Simulation summary

- La5PTe5 [C2/m, no. 12]: r2SCAN+rVV10 reflectivity (450 nm) 29 %, reflectivity (550 nm) 25 %, reflectivity (633 nm) 24 %, reflectivity (650 nm) 22 %
- Sc3Rh4Sb [R-3m, no. 166]: DFT (r2SCAN) reflectivity (450 nm) 36 %, reflectivity (550 nm) 45 %, reflectivity (633 nm) 43 %, reflectivity (650 nm) 42 %
- Mg7In [I4/mmm, no. 139]: DFT (r2SCAN) reflectivity (450 nm) 88 %, reflectivity (550 nm) 88 %, reflectivity (633 nm) 89 %, reflectivity (650 nm) 89 %
- BaAu4In3 [P4/mmm, no. 123]: DFT (r2SCAN) reflectivity (450 nm) 75 %, reflectivity (550 nm) 74 %, reflectivity (633 nm) 75 %, reflectivity (650 nm) 76 %
- HfAgAu6 [C2/m]: DFT (r2SCAN) reflectivity (450 nm) 52 %, reflectivity (550 nm) 52 %, reflectivity (633 nm) 56 %, reflectivity (650 nm) 56 %
- Hf2AlSi3 [Amm2, no. 38]: DFT (r2SCAN) reflectivity (450 nm) 50 %, reflectivity (550 nm) 49 %, reflectivity (633 nm) 48 %, reflectivity (650 nm) 48 %
- Hf3Si2 [P4/mbm, no. 127]: DFT (r2SCAN) reflectivity (450 nm) 44 %, reflectivity (550 nm) 48 %, reflectivity (633 nm) 49 %, reflectivity (650 nm) 48 %
- Ca2MgAu4Al3 [P-4m2, no. 115]: DFT (r2SCAN) reflectivity (450 nm) 72 %, reflectivity (550 nm) 73 %, reflectivity (633 nm) 74 %, reflectivity (650 nm) 74 %
- C14 Laves phase ThMn2: DFT (r2SCAN) reflectivity (450 nm) 62 %, reflectivity (550 nm) 63 %, reflectivity (633 nm) 64 %, reflectivity (650 nm) 64 %
- YbFe2O4 [C2/m, no. 12]: r2SCAN+U reflectivity (450 nm) 13 %, reflectivity (550 nm) 13 %, reflectivity (633 nm) 14 %, reflectivity (650 nm) 14 %
- Y2Pd5Cu2Zn [P4/mbm]: DFT (r2SCAN) reflectivity (450 nm) 54 %, reflectivity (550 nm) 60 %, reflectivity (633 nm) 61 %, reflectivity (650 nm) 61 %
- Sc3SnCN [P-3m1, no. 164]: DFT (r2SCAN) reflectivity (450 nm) 40 %, reflectivity (550 nm) 47 %, reflectivity (633 nm) 51 %, reflectivity (650 nm) 52 %